At the r²SCAN with HSE06 band edges level, antisite calcium on the indium sublattice in Ca3 In2 O12 Si3 (Ia-3d, #230) shows a PL band width W(300 K) for electron capture by the 0 state of 0.76 eV.
At the r²SCAN with HSE06 band edges level, F on Se's site in Zn8Se7S (F-43m) (site 24g at 0.5 0.25 0.25) shows a photoluminescence linewidth at 300 K for recombination of a valence-band hole with the defect in charge state -1 of 0.45 eV.
At the r²SCAN with HSE06 band edges level, antisite nitrogen on the aluminum sublattice in Al1 Ga1 N2 (Pmc2_1, #26) shows a photoluminescence linewidth at 300 K for recombination of a valence-band hole with the defect in charge state 0 of 0.49 eV.
According to r²SCAN with HSE06 band edges, Al on P's site in Ca3Al2P4 (C2/c) (site 8f at 0.11 0.33 0.48) (remark: further charges may be stable) has a photoluminescence linewidth at 300 K for recombination of a valence-band hole with the defect in charge state -1 of 0.34 eV.
At the r²SCAN with HSE06 band edges level, antisite silver on the indium sublattice in Ag1 In1 O8 W2 (P2/c, #13) (remark: further charges may be stable) shows a PL band width W(300 K) for electron capture by the -1 state of 0.49 eV.
At the DD-RSH-CAM level, arsenic at the sulfur position in zincblende ZnS (F-43m, #216) shows a PL band width W(300 K) for electron capture by the 0 state of 0.43 eV.
According to r²SCAN with HSE06 band edges, N on S's site in K3VO3S (P21/m) has a photoluminescence linewidth at 300 K for recombination of a valence-band hole with the defect in charge state -1 of 0.64 eV.
According to r²SCAN+rVV10 with HSE06 band edges, antimony at the tellurium position in Ge1 In1 Te3 (R-3, #148) has a PL band width W(300 K) for electron capture by the 0 state of 0.23 eV.